Calculated properties

A (110) slab of PtSnS4 in Imma, #74 (slab thickness = 5.1 Å) was studied in PBE0@PBE, where its calculated smallest direct gap equals 1.689 eV.
A (100) slab of B3As2Sb in Imm2, #44 (slab thickness = 6.9 Å) was studied in DFT (PBE), where its calculated smallest direct gap equals 0.681 eV.
A two-dimensional (2D) nanosheet of PbGeBr2I2 in P2/m, #10 (3 monolayers) was studied in HSE03, where its calculated smallest direct gap equals 2.615 eV.
Within HSE06@PBE, a (100) slab of GaIn2P3 in I-4m2, #119 (slab thickness = 4.0 Å) is found to have a calculated smallest direct gap of 2.274 eV.